{"formula": "magnesium cadmium zinc oxide MgCd2Zn3O6", "sg": "P3m1", "xc": "PET-MAD-S 1.6 (machine-learned potential)", "remark": "without LO-TO splitting", "highest Γ-point phonon frequency [1/cm]": 619}